Simulation summary

Q: What does r2SCAN give for EuNbO4 in C2/c?
A: The stiffness matrix element C11 is 215 GPa, the stiffness matrix element C12 is 68.0 GPa, the stiffness matrix element C13 is 130 GPa, the stiffness matrix element C22 is 207 GPa, the stiffness matrix element C23 is 88.8 GPa and the stiffness matrix element C33 is 255 GPa.

Q: What does r2SCAN give for ZrOsSi in Pnma?
A: The stiffness matrix element C44 is 140 GPa, the stiffness matrix element C55 is 130 GPa and the stiffness matrix element C66 is 111 GPa.

Q: What does r²SCAN+rVV10 give for CaHAsO4·2H2O in Cc?
A: The stiffness matrix element C11 is 97.1 GPa, the stiffness matrix element C12 is 32.0 GPa, the stiffness matrix element C13 is 21.3 GPa, the stiffness matrix element C22 is 99.9 GPa, the stiffness matrix element C23 is 48.0 GPa and the stiffness matrix element C33 is 74.7 GPa.

Task: estimate the r2SCAN result for AgAuF5 in P-1.
Answer: stiffness matrix element C11 163 GPa, stiffness matrix element C12 9.3 GPa, stiffness matrix element C13 16.6 GPa, stiffness matrix element C22 28.3 GPa, stiffness matrix element C23 26.7 GPa and stiffness matrix element C33 66.3 GPa

Task: estimate the r2SCAN result for yttrium tantalate in P2_1/c.
Answer: stiffness matrix element C46 1.6 GPa

Q: What does r2SCAN give for C15 ScAl2?
A: The stiffness matrix element C11 is 208 GPa, the stiffness matrix element C12 is 38.8 GPa and the stiffness matrix element C44 is 75.6 GPa.

Q: What does r2SCAN give for Sc5ZrZn4 in P4/mmm?
A: The stiffness matrix element C11 is 124 GPa, the stiffness matrix element C12 is 53.5 GPa, the stiffness matrix element C13 is 62.5 GPa, the stiffness matrix element C33 is 112 GPa, the stiffness matrix element C44 is 71.8 GPa and the stiffness matrix element C66 is 62.0 GPa.

Task: estimate the r2SCAN result for TiAuAl in P63/mmc.
Answer: stiffness matrix element C11 251 GPa, stiffness matrix element C12 113 GPa, stiffness matrix element C13 84.3 GPa, stiffness matrix element C33 190 GPa and stiffness matrix element C44 55.2 GPa